Task: estimate the WC result for a neutral missing Pt atom (V_{Pt}) (site 1 of 3) in PtSe in P42/m (32-site supercell, μ_Pt at the Pt-rich limit) (remark: doubtful: it includes the strain energy of another functional's geometry).
Answer: ΔE_f 1.29 eV

Task: estimate the PBEsol result for a neutral missing Te atom (V_{Te}) (site 2 of 4) in Ba2GeTe5 in Cm (32-atom supercell, referenced to the pure elements).
Answer: ΔE_f 0.30 eV

Task: estimate the SOGGA result for a neutral missing Rb atom (V_{Rb}) (site 1 of 2) in RbSbS2 in P-1 (32-atom supercell, referenced to the pure elements) (remark: doubtful: it includes the strain energy of another functional's geometry).
Answer: ΔE_f 3.30 eV

Q: What does HSE06 give for a neutral missing In atom (V_{In}) (site 2 of 4) in In4Ga3As2Sb5 in P1 (28-atom supercell, referenced to the pure elements) (remark: doubtful: it includes the strain energy of another functional's geometry)?
A: The ΔE_f is 0.48 eV.

Task: estimate the rVV10 result for a neutral Hf antisite on the Al site (Hf_{Al}) in HfFePtAl in F-43m (32-atom supercell, referenced to the pure elements).
Answer: ΔE_f 0.64 eV

Task: estimate the r2SCAN result for a neutral Mo vacancy (13-fold site) in Hf5Mo5Ge6 in P321 (32-atom cell, from the pure elements).
Answer: ΔE_f 1.12 eV

Task: estimate the LDA result for a neutral missing Ta atom (V_{Ta}) in Ta2W3C5 in Amm2 (30-atom supercell, referenced to the pure elements) (remark: doubtful: it includes the strain energy of another functional's geometry).
Answer: ΔE_f 5.95 eV

Q: What does PBEsol give for a neutral Ta interstitial in YTaGe in I4/mmm (30-atom cell, from the pure elements)?
A: The ΔE_f is 4.43 eV.